First-principles data

| Crystal | Symmetry | Theory | net magnetization [μB/atom] |
|---|---|---|---|
| HfCo4Ga | F-43m | r²SCAN | 1.03 |
| La4Ag2In5 | P2/m | r²SCAN | 0.06 |
| K3HgMn2Cl9 | P-3m1 | r2SCAN+U+rVV10 | 0.00 |
| Li2PaTiSe4 | P2/m | r²SCAN | 0.00 |
| BaRh4B | P6/mmm | r²SCAN | 0.15 |
| TiFe4Pt | F-43m | r²SCAN | 1.56 |
| Sc6Co2Pt | Immm | r²SCAN | 0.00 |
| SrV(PO4)2 | P-1 | r2SCAN+U | 0.08 |
| W4MoO12 | P1 | r2SCAN+U | 0.00 |
| SnMoF6 | P-1 | r2SCAN+U | 0.00 |
| K2Cu3(SeO3)4 | P-1 | r²SCAN | 0.00 |
| Ti17Al12 | I-43m | r²SCAN | 0.00 |
| AuVTe4 | P2/m | r2SCAN+rVV10 | 0.00 |
| Na2RaU2O7 | I4/mmm | r2SCAN+U | 0.00 |
| V(PO4)Cl | C2/c | r2SCAN+U | 0.00 |
| Mn2RuRh | P4/mmm | r²SCAN | 1.80 |
| Cs2TaI5Cl | I4mm | r2SCAN+rVV10 | 0.00 |
| Li3PaTi2Te6 | C2/m | r2SCAN+rVV10 | 0.00 |
| Hg3PuS2Cl6 | C2/m | r2SCAN+rVV10 | 0.33 |
| CrMnFeSb | F-43m | r²SCAN | 0.50 |
| Ti3Ir4Al8 | Fm-3m | r²SCAN | 0.00 |
| Sr3ZnO | Pm-3m | r2SCAN+rVV10 | 0.00 |
| CsCuBrF2 | Cmcm | r2SCAN+U | 0.00 |
| CaLa2FeO6 | P-1 | r2SCAN+U | 0.00 |
| Cr2Ni9Zn | P4/mmm | r²SCAN | 0.22 |
| Cu3Cr9Se16 | R3m | r²SCAN | 0.90 |
| BaAgRu2O8 | C2/m | r²SCAN | 0.25 |
| Cs2CrI4 | I4/mmm | r2SCAN+U+rVV10 | 0.57 |
| MgGaCrS4 | Imma | r²SCAN | 0.00 |
| PuSe2I2 | P-1 | r2SCAN+rVV10 | 0.00 |
| Sc2OBr2 | C2/m | r2SCAN+rVV10 | 0.00 |
| Na2Ca3PaS6 | C2/m | r²SCAN | 0.08 |